DFT results

| Crystal | Symmetry | System | Functional | Calculated E_g [eV] | experimental value |
|---|---|---|---|---|---|
| ZnCd₅S₂Te₄ | P3m1, trigonal | - | HSE | 1.06 | - |
| CrRh₅ | P4/mmm, tetragonal | - | LAK | 0.00 | - |
| TiTaCN | C2/m | - | DFT-LDA | 0.00 | - |
| CdSc₂O | R3̄m, rhombohedral | - | HSE | 0.00 | - |
| MgMoN₂ | P6₃/mmc, hexagonal | - | HSE | 1.27 | - |
| Mg₂Pt₂AlGa | P3̄m1, trigonal | 2:2 superlattice | HSE12 | 0.00 | - |
| Sc₂Os₃Co | R3̄m, rhombohedral | - | GGA-PBEsol | 0.00 | - |
| A15 Cr₃Rh | - | - | PBEsol+DMFT | 0.00 | band gap = 0 eV (A15, a metal, no gap) |
| CsRbBr₂Cl₄ | P3̄m1, trigonal | 3:3 superlattice | mTASK | 3.70 | - |
| NaAgCdS2 | P3m1 | - | r²SCAN | 0.34 | - |
| IrSeF | P3m1, trigonal | - | DD-r²SCANH | 2.19 | - |
| SrPd₂GaSi | P4/nmm, tetragonal | - | HSE | 0.00 | - |